HSE06 predicts that CdBaAsH [P4/nmm] (remark: without LO-TO splitting) has a maximum zone-center phonon frequency (no LO-TO splitting) of 793 cm-1.
PBEsol gives AgCs2Cl7 [I4/mmm] (remark: without LO-TO splitting) a maximum zone-center phonon frequency (no LO-TO splitting) of 352 cm-1.
r2SCAN gives GaAl3SbAs3 [R3m] (-3.6% uniaxial strain along [1-100], other dimensions held) (remark: without LO-TO splitting) a maximum zone-center phonon frequency (no LO-TO splitting) of 381 cm-1.
r2SCAN predicts that Sn2CN4 [Aea2] (-1.2% uniaxial strain along [001]) (remark: without LO-TO splitting) has a maximum zone-center phonon frequency (no LO-TO splitting) of 2181 cm-1.
PBEsol predicts that L12 Ru3Nb [Pm-3m] (-0.8% biaxial strain in the (111) plane) (remark: without LO-TO splitting) has a maximum zone-center phonon frequency (no LO-TO splitting) of 218 cm-1.
HSE06 predicts that Cd3Zn3S2Se4 [P3m1] (+0.8% uniaxial strain along [1-100]) (remark: without LO-TO splitting) has a maximum zone-center phonon frequency (no LO-TO splitting) of 319 cm-1.
r2SCAN predicts that In2Ag2MgSr [P-3m1] (+3% shear strain between [1-100] and [0001]) (remark: without LO-TO splitting) has a maximum zone-center phonon frequency (no LO-TO splitting) of 190 cm-1.
PBEsol gives Hf3TiCN3 [Pmm2] (remark: without LO-TO splitting) a maximum zone-center phonon frequency (no LO-TO splitting) of 652 cm-1.
HSE06 gives Ta2MoAu [Fm-3m] (remark: without LO-TO splitting) a maximum zone-center phonon frequency (no LO-TO splitting) of 210 cm-1.
PBEsol gives Ni2GeO4 [Fd-3m] (remark: without LO-TO splitting) a maximum zone-center phonon frequency (no LO-TO splitting) of 673 cm-1.
PBEsol predicts that LaAuSe2 [C2/m] (remark: without LO-TO splitting) has a maximum zone-center phonon frequency (no LO-TO splitting) of 235 cm-1.
PBEsol gives Sc2Te [I4/mmm] (-3% biaxial strain in the (001) plane) (remark: without LO-TO splitting) a maximum zone-center phonon frequency (no LO-TO splitting) of 308 cm-1.